Calculated properties

| Crystal | Space group | System | Functional | Result |
|---|---|---|---|---|
| Sc₃Ru₂Cu | P4/mmm | - | DFT-HSE06 | density of states within about 0.2 eV of the Fermi level 0.490 states/eV per atom |
| NbPtCu₄ | F4̄3m | - | MS-PBEl | density of states within about 0.2 eV of the Fermi level 0.578 states/eV per atom |
| Hf₃TaCN₃ | Pm3̄m | constrained to the Hf₃ZrCN₃ lattice | DFT (LDA) | density of states within about 0.2 eV of the Fermi level 0.301 states/eV per atom |
| L10 AuCu | P4/mmm | +1% uniaxial strain along [110] | rVV10+SOC | density of states within about 0.2 eV of the Fermi level 0.327 states/eV per atom; mean Fermi velocity 9.013 10⁵ m/s; energy relative to the unstrained cell 0.303 meV/atom; uniaxial stress, positive in tension 0.572 GPa |